PET-MAD-S 1.6 (machine-learned potential) gives thallium fluoride (TlF) (#194) (remark: doubtful: it includes the strain energy of another functional's geometry) a structural energy difference relative to the Pbcm form of 84.43 meV atom⁻¹.